r²SCAN gives BaPa₂F₁₁ (space group #72) a spin polarization of the current of 100 %.

r2SCAN+rVV10 predicts that C₉H₁₃EuN₄O₉ (space group #2) has a spin polarization of the current of 44 %.